Calculated properties

Compound	Symmetry	Method	Result
LaTe$_{2}$	Immm, #71	r²SCAN+rVV10	barycentre of the filled part of the Te 5p band referenced to the valence band edge E$_{v}$ -2.02 eV
Cs5AgO	C2/c	r2SCAN	mean net atomic charge of Cs from Bader analysis 0.49 e; mean net atomic charge of Ag from Bader analysis -0.96 e; mean net atomic charge of O from Bader analysis -1.47 e
La4CuZnRh2O12	P-1	r²SCAN+U	net magnetization 0.14 T
BiAu$_{2}$Ca$_{5}$	I4/mcm, #140	r2SCAN	minimum Au–Au interatomic distance 2.89 Å; nearest-neighbour Ca–Au distance 3.06 Å; nearest-neighbour Ca–Bi distance 3.41 Å